Simulation summary

| Crystal | Symmetry | System | Method | Result |
|---|---|---|---|---|
| CoAl3 | P4/mmm | - | WC | density of states within about 0.2 eV of the Fermi level 0.451 states/eV per atom; mean Fermi velocity 5.751 10⁵ m/s |
| Al2PAs | P-4m2 | +1.5% biaxial strain in the (001) plane | GFN1-xTB (tight binding) | energy relative to the unstrained cell 2.699 meV/atom; mean in-plane stress, positive in tension 1.314 GPa |